First-principles data

GGA-PBEsol predicts that Mg4Cd4S7Se (P3m1) has a cell volume per atom of 24 A^3/atom.